Calculated properties

[Boltzmann transport at a constant relaxation time (r2SCAN's bands fitted to HSE06's, without spin-orbit coupling)] chalcopyrite CdSiAs2 in I-42d, temperature: 300, bands: hse06, doping: 18: constant-τ Seebeck coefficient α (n-type, carrier concentration 10¹⁸/cm³, 300 K) = -188 μV/K, electron conductivity effective mass at n = 10¹⁸ cm⁻³ and 300 K = 0.09 m0, electron complexity factor at n = 10¹⁸ cm⁻³ and T = 300 K = 0.90, maximum n-type power factor at 300 K (τ = 10 fs) = 1.1 μW/(cm K²), doping-optimised n-type power factor along the most favourable axis at 300 K for a 10 fs scattering time = 1.2 μW/(cm K²), ratio of the maximum n-type power factor along the best axis to the worst-axis power factor at the same carrier concentration and 300 K = 1.1